{"compound": "K2P2SO5", "space_group": "Imm2, #44", "method": "HISS", "calculated band-gap energy [eV]": 6.23}